We ran PET-OMAD-S (machine-learned potential) on ordered K₀.₅Na₀.₅SrBr₃ (R3, no. 146) and found that its energy of formation is -2.04 eV per atom. When Ba₂ZnNSb (P2₁/m, no. 11) is calculated with MACE-MPA-0 (machine-learned potential), the energy of formation is -0.73 eV per atom. When Co5Cu2 (Immm) is calculated with GGA-PBEsol, the energy of formation is 0.11 eV per atom. We ran r²SCAN on ordered CdSi₀.₅Ge₀.₅P₁.₅As₀.₅ (P1, no. 1) and found that its energy of formation is -0.21 eV per atom. When CoRh₂Se₄ (Fd3̄m, no. 227) is calculated with SevenNet-0 (machine-learned potential), the energy of formation is -0.34 eV per atom. When In3Ga3P2As4 (Pm) is calculated with r²SCAN+D4, the energy of formation is -0.39 eV per atom. When Ba₄Mo₂S₇O (C2/m, no. 12) is calculated with HSE (remark: doubtful: it includes the strain energy of another functional's geometry), the energy of formation is -1.63 eV per atom. When ordered Al₀.₂₅In₀.₂₅Ga₀.₅P₀.₂₅Sb₀.₇₅ (Pm, no. 6) is calculated with DFT-LDA (remark: doubtful: it includes the strain energy of another functional's geometry), the energy of formation is -0.13 eV per atom. When Ba₃Sr₃Ca (P6₃/m, no. 176) is calculated with MS-B86bl (remark: doubtful: it includes the strain energy of another functional's geometry), the energy of formation is 0.02 eV per atom. When In₂SbBi (I4̄2d, no. 122) is calculated with HSE (remark: doubtful: it includes the strain energy of another functional's geometry), the energy of formation is -0.15 eV per atom. We ran r²SCAN+SOC on ScTe₄ (P4/mcc, no. 124) (remark: doubtful: it includes the strain energy of another functional's geometry) and found that its energy of formation is -0.65 eV per atom. When Ta₂WN₃ (P6̄m2, no. 187) is calculated with r²SCAN+SOC (remark: doubtful: it includes the strain energy of another functional's geometry), the energy of formation is -0.91 eV per atom.